Computed values

- H interstitial near where SiO2 meets the (1-100) face of GaN, 3.5 Å from interface 2 in a-SiO2, bonded to 1 O for q = +1 and to 1 Si for q = -1: HISS (remark: one site in one model; shallow levels aren't counted; its depth differs with its charge) stable charge with the Fermi level at the VBM of GaN 1 e, stable charge with the Fermi level at the CBM of GaN -1 e